Computed values

TlTaF$_{6}$ (R-3m) was studied in SevenNet-0 (machine-learned potential), where its bulk modulus K equals 20 GPa.

A neutral Te antisite on the Se site (next to 3 Mo) in a sheet of WMo$_{2}$Se$_{3}$Te$_{3}$ (27-atom host supercell, chemical potentials taken from the elemental phases) was studied in PET-MAD-S 1.6 (machine-learned potential), where its formation enthalpy equals 0.64 eV.

As substituting for Ge (next to 2 Ge and 2 Si) in Sn3Ge4Si5 (Pm) (1 in 8) was studied in r²SCAN+SOC (remark: doubtful: it includes the strain energy of another functional's geometry), where its energy of substitution equals 0.42 eV.

Within r2SCAN, Mo on the W site (site 1 of 2) in W$_{2}$Ru$_{5}$Co (Amm2) (site fraction 1/8) is found to have an a-axis length of 4.289 Å, a b-axis length of 5.420 Å, a c lattice constant of 9.377 Å, an average distance from the dopant site to its 12 nearest neighbors of 2.685 Å and a change in cell volume per atom of -0.064 %.

Within HSE06, Pt$_{10}$InGa$_{5}$ (P2/m) is found to have a cell volume per atom of 15.3 Å³ per atom.

Ta$_{3}$W$_{2}$Al$_{6}$ (Cmmm) was studied in PBEsol (remark: doubtful: the cell and its end members may not have kept one structure), where its excess enthalpy over a mechanical mixture of Cmmm Ta$_{5}$Al$_{6}$ and Cmmm W$_{5}$Al$_{6}$ equals -6.375 meV atom⁻¹.

Au on the Pt site (9-fold site) in HfPt$_{2}$NiSi$_{4}$ (Pm) (site fraction 1/8) was studied in HSE03, where its D(E) averaged from about 0.4 eV below to about 0.4 eV above E$_{F}$ equals 0.285 states/eV per atom.

The (001) surface of Pb4CdS5 (I4/m) (11.7 Å film) was studied in r2SCAN, where its surface formation energy equals 0.18 J m⁻².